Formula	Space group	Case	Method	Remark	Result
Cu$_2$NiAg	F$\bar{4}$3m, no. 216	-	PBE	doubtful: the cell is unstable against strain in DFT	elastic constant C11 123.8 GPa; elastic constant C12 141.1 GPa; elastic constant C44 75.03 GPa
TaNbC	P-3m1	-	LDA	doubtful	elastic constant C11 447.7 GPa; elastic constant C12 199.0 GPa; elastic constant C13 153.6 GPa; elastic constant C33 448.2 GPa; elastic constant C44 2.91 GPa
GeZrO4	P-4m2	-	PBE	-	elastic constant C11 229.5 GPa; elastic constant C12 232.7 GPa; elastic constant C13 70.29 GPa; elastic constant C33 164.7 GPa; elastic constant C44 -160.5 GPa
Zr$_3$P$_2$S$_3$	P$\bar{6}$2m, no. 189	-	PET-OMat-S (machine-learned potential)	-	elastic constant C11 217.3 GPa; elastic constant C12 104.7 GPa; elastic constant C13 29.00 GPa; elastic constant C33 131.3 GPa; elastic constant C44 -120.3 GPa
NbSi$_7$C$_8$	P3m1, no. 156	-	PET-OMAD-S (machine-learned potential)	-	elastic constant C11 419.3 GPa; elastic constant C12 105.4 GPa; elastic constant C13 88.01 GPa; elastic constant C33 475.7 GPa; elastic constant C44 -342.2 GPa
LiPbGe	P6$_3$/mmc, no. 194	-	LDA	doubtful: the cell is unstable against strain in DFT	elastic constant C11 60.48 GPa; elastic constant C12 83.39 GPa; elastic constant C13 10.76 GPa; elastic constant C33 96.59 GPa; elastic constant C44 8.22 GPa
YAg$_2$InH$_8$	I$\bar{4}$, no. 82	-	PET-MAD-S 1.6 (machine-learned potential)	-	elastic constant C11 64.11 GPa; elastic constant C12 49.75 GPa; elastic constant C13 42.26 GPa; elastic constant C33 83.96 GPa; elastic constant C44 -4.45 GPa
WO$_2$	P4$_2$/mnm, no. 136	on the lattice of RuO2	PET-MAD-S 1.6 (machine-learned potential)	-	elastic constant C11 132.6 GPa; elastic constant C12 630.5 GPa; elastic constant C13 444.5 GPa; elastic constant C33 273.0 GPa; elastic constant C44 -4.44 GPa
Li4CaCdSi2	R-3m	-	SevenNet-0 (machine-learned potential)	-	elastic constant C11 81.53 GPa; elastic constant C12 22.38 GPa; elastic constant C13 11.20 GPa; elastic constant C33 91.97 GPa; elastic constant C44 -0.01 GPa
PtAgGa$_4$	P4/mmm, no. 123	-	SevenNet-l3i5 (machine-learned potential)	-	elastic constant C11 87.26 GPa; elastic constant C12 46.87 GPa; elastic constant C13 59.96 GPa; elastic constant C33 63.18 GPa; elastic constant C44 -25.71 GPa
AuInSeTe	P3m1, no. 156	-	PBE	doubtful	elastic constant C11 56.73 GPa; elastic constant C12 58.06 GPa; elastic constant C13 16.20 GPa; elastic constant C33 45.01 GPa; elastic constant C44 5.35 GPa
AlBAsSb	R3m, no. 160	-	PET-OMat-S (machine-learned potential)	-	elastic constant C11 126.3 GPa; elastic constant C12 43.67 GPa; elastic constant C13 33.12 GPa; elastic constant C33 62.04 GPa; elastic constant C44 -29.46 GPa
bcc Pb	-	-	WC	doubtful: the cell is unstable against strain in DFT	elastic constant C11 33.40 GPa; elastic constant C12 53.12 GPa; elastic constant C44 18.48 GPa
CuAl	Pm$\bar{3}$m, no. 221	-	SevenNet-0 (machine-learned potential)	-	elastic constant C11 56.44 GPa; elastic constant C12 109.8 GPa; elastic constant C44 22.50 GPa
Al$_4$N$_3$P	P$\bar{6}$m2, no. 187	-	PBE+D3(BJ)	doubtful: the cell is unstable against strain in DFT	elastic constant C11 162.8 GPa; elastic constant C12 292.8 GPa; elastic constant C13 40.63 GPa; elastic constant C33 62.75 GPa; elastic constant C44 22.97 GPa
Li2PbSnTe4	I-4	-	PET-OMAD-S (machine-learned potential)	-	elastic constant C11 24.42 GPa; elastic constant C12 19.20 GPa; elastic constant C13 20.32 GPa; elastic constant C33 29.63 GPa; elastic constant C44 -4.71 GPa
GaAl$_2$BN$_4$	P$\bar{6}$m2, no. 187	-	PBE+D3(BJ)	doubtful: the cell is unstable against strain in DFT	elastic constant C11 317.4 GPa; elastic constant C12 368.5 GPa; elastic constant C13 17.82 GPa; elastic constant C33 29.95 GPa; elastic constant C44 15.44 GPa
MgSnO$_2$	P4mm, no. 99	-	optB88-vdW	-	elastic constant C11 94.20 GPa; elastic constant C12 77.15 GPa; elastic constant C13 9.61 GPa; elastic constant C33 14.96 GPa; elastic constant C44 -3.88 GPa
InAuO	P4/mmm, no. 123	-	LDA	doubtful: the cell is unstable against strain in DFT	elastic constant C11 117.3 GPa; elastic constant C12 135.2 GPa; elastic constant C13 93.63 GPa; elastic constant C33 134.1 GPa; elastic constant C44 -2.19 GPa
BaAl$_2$TiO$_6$	P4/mmm, no. 123	-	rigid-ion Morse (force field)	-	elastic constant C11 176.0 GPa; elastic constant C12 243.8 GPa; elastic constant C13 128.2 GPa; elastic constant C33 298.8 GPa; elastic constant C44 6.21 GPa
SrSnO$_2$	P4mm, no. 99	-	rev-vdW-DF2	doubtful: the cell is unstable against strain in DFT	elastic constant C11 82.88 GPa; elastic constant C12 105.7 GPa; elastic constant C13 41.95 GPa; elastic constant C33 31.97 GPa; elastic constant C44 27.54 GPa
Ga$_5$N$_4$Sb	I$\bar{4}$m2, no. 119	-	PET-OMAD-S (machine-learned potential)	-	elastic constant C11 206.0 GPa; elastic constant C12 41.06 GPa; elastic constant C13 77.51 GPa; elastic constant C33 179.9 GPa; elastic constant C44 -2.97 GPa
MgAgHgSn	F$\bar{4}$3m, no. 216	-	PET-OMAD-S (machine-learned potential)	-	elastic constant C11 48.22 GPa; elastic constant C12 69.92 GPa; elastic constant C44 2.78 GPa
Au$_2$AgSn	Fm$\bar{3}$m, no. 225	-	SevenNet-0 (machine-learned potential)	-	elastic constant C11 75.03 GPa; elastic constant C12 83.87 GPa; elastic constant C44 11.29 GPa
RuZrTiN$_3$	P3m1, no. 156	-	SevenNet-0 (machine-learned potential)	-	elastic constant C11 -269.9 GPa; elastic constant C12 801.6 GPa; elastic constant C13 221.1 GPa; elastic constant C33 241.8 GPa; elastic constant C44 -12.36 GPa
HgPbSe$_2$	P3m1, no. 156	-	PBE	doubtful: the cell is unstable against strain in DFT	elastic constant C11 43.14 GPa; elastic constant C12 25.30 GPa; elastic constant C13 23.60 GPa; elastic constant C33 42.05 GPa; elastic constant C44 -8.30 GPa
K$_5$AgSe$_3$	P$\bar{6}$2m, no. 189	-	PBEsol	doubtful: the cell is unstable against strain in DFT	elastic constant C11 27.87 GPa; elastic constant C12 24.32 GPa; elastic constant C13 0.14 GPa; elastic constant C33 23.64 GPa; elastic constant C44 -6.75 GPa
BaPbCl$_6$	R$\bar{3}$m, no. 166	-	PBEsol	doubtful: the cell is unstable against strain in DFT	elastic constant C11 17.24 GPa; elastic constant C12 21.48 GPa; elastic constant C13 24.79 GPa; elastic constant C33 75.56 GPa; elastic constant C44 12.80 GPa
KCuWN$_2$	P$\bar{4}$m2, no. 115	-	PET-OMat-S (machine-learned potential)	-	elastic constant C11 51.19 GPa; elastic constant C12 113.3 GPa; elastic constant C13 25.10 GPa; elastic constant C33 79.88 GPa; elastic constant C44 0.83 GPa
FeHfO3	R-3	-	PET-OMat-S (machine-learned potential)	-	elastic constant C11 263.7 GPa; elastic constant C12 161.6 GPa; elastic constant C13 95.07 GPa; elastic constant C33 179.7 GPa; elastic constant C44 11.24 GPa
face-centered cubic Ta	-	-	WC	doubtful: the cell is unstable against strain in DFT	elastic constant C11 102.0 GPa; elastic constant C12 248.8 GPa; elastic constant C44 48.28 GPa
face-centered cubic Nb	-	-	PBEsol	doubtful: the cell is unstable against strain in DFT	elastic constant C11 -26.04 GPa; elastic constant C12 276.6 GPa; elastic constant C44 -63.60 GPa